Calculations on a (100) film of NbMo5 (about 8 Å thick ({111} on the underlying cubic axes), with Re for the outermost Mo) with r2SCAN+SOC (remark: doubtful: the average over energy may be far from the value at the Fermi level itself, and can even change the other way) yield an electronic density of states near the Fermi level (within about 0.2 eV) of 0.790 states/eV per atom.